Computed values

Crystal, Symmetry, Theory, Remark, Result
rhombohedral Li4Tb3ErTe8, R-3m, HSE06, 4f levels left out, calculated energy band gap 1.51 eV
C12H10Br4, P-1, r2SCAN+rVV10, -, valence-band separation E_v1 − E_v2 0.09 eV